Simulation summary

MgCdSe2 (P3m1), P substituting for Se (site 5 of 6), 1 in 24 by M05 (remark: doubtful: the result may have an error that comes from the set-up or the analysis) → theoretical largest gap near E_F 1.655 eV
BiSnIn (I4mm, #107), (100) facet, 3.6 Å film by r2SCAN → surface energy per unit area 0.3 J/m2
Pd6NbSc (P4/mmm, #123), palladium-site nickel (next to 4 Nb and 8 Pd), 1 in 24 by r2SCAN → near-Fermi-level density of states (DOS, window half-width ≈ 0.4 eV) 0.442 states/eV per atom
Zn2Hg2OF6 (Fd-3m, #227), neutral argon interstitial, 44-atom cell, from the pure elements by SevenNet-l3i5 (machine-learned potential) → E_f 1.0 eV
CuAg3 (P4/nmm, #129), neutral copper interstitial, 32-atom cell, Cu-rich by r2SCAN → E_f 2.3 eV
LaAuS2 (Pbcm), As substituting for S (5-fold site), 1 in 16 by PBEsol (remark: doubtful) → total spin moment per cell 0.286 μ_B, largest local spin magnetic moment μ_spin 0.060 μ_B
AgAuCu2F12 (C2) by LDA → largest local spin magnetic moment μ_spin 0.001 μ_B
Ca2CuO3 (Immm), Mg substituting for Cu, 1 in 5 by SOGGA (remark: doubtful: it includes the strain energy of another functional's geometry) → substitution energy E_sub -2.5 eV
ScK3Cl6 (R-3, #148), neutral scandium-on-potassium antisite defect (site 1 of 2), 30-atom cell by PBEsol+SOC → total spin moment per cell 2 μ_B, largest local spin magnetic moment μ_spin 0.664 μ_B, largest magnitude of the atomic orbital moment μ_L 0.021 μ_B
GaCu2Y2 (Cmmm, #65), (110) facet, 11.6 Å film by r2SCAN → average nearest-neighbor distance 2.653 Å, slab thickness d between the centres of the outermost atoms 10.28 Å, shortest interatomic distance 2.462 Å
Au3Sb2 (Ibam) by r2SCAN → mean atomic volume 23 Å³/atom
InPtPdCa2 (C2, #5) by PBEsol → E_form -0.8 eV per atom
IrCoGa2 (P4/mmm) by HISS → near-Fermi-level density of states (DOS, window half-width ≈ 0.2 eV) 0.189 states/eV per atom, electron spin polarization in an energy window around E_F -11.99 %, largest local spin magnetic moment μ_spin 1.446 μ_B
VTiGe (I4/mmm, #139), (001) facet, 20.8 Å film by HSE06 → vacuum work function 3.5 eV
TaNb5Cd4 (Cmmm) by PET-MAD-S 1.6 (machine-learned potential) → mean atomic volume 19 Å³/atom
Sb2S2Te (R3m, #160) by rVV10 → second-order elastic constant C33 46.26 GPa, second-order elastic constant C44 21.95 GPa, isotropic Poisson ratio (VRH) 0.266
TmSeO3Cl (Pnma, #62), (010) facet, 10.3 Å film by PBEsol → total magnetic moment per atom 0.3 μ_B/atom
Y4Cd4AlGa3 (Imm2) by PBEsol → near-Fermi-level density of states (DOS, window half-width ≈ 0.4 eV) 0.576 states/eV per atom
CoTiSi (P21/m, #11), (010) facet, 5.5 Å film by r2SCAN → near-Fermi-level density of states (DOS, window half-width ≈ 0.2 eV) 0.918 states/eV per atom
B3 BeTe, tellurium-site silicon, 1 in 27 by r²SCAN+D3(BJ) → largest local spin magnetic moment μ_spin 0.422 μ_B
PtHf2S4Se2 (P3m1, #156), neutral sulfur vacancy defect (site 4 of 4), 36-atom cell by vdW-DF2 (remark: doubtful: the moment doesn't fit the electron count, so bands are partly filled on this k-mesh) → total spin moment per cell 1.032 μ_B, largest local spin magnetic moment μ_spin 0.227 μ_B
Li5NBr2 (Immm, #71), (010) facet, 6.0 Å film by HSE06 → ionisation energy 4.8 eV
Hf2CSe (R3m, #160), hafnium-site tin (site 1 of 2), 1 in 14 by HSE06 (remark: doubtful: it includes the strain energy of another functional's geometry) → substitution energy E_sub 5.4 eV
BaSrLa2F10 (I4/mmm) by r2SCAN → directionally averaged hole effective mass (harmonic mean) 2.973 m₀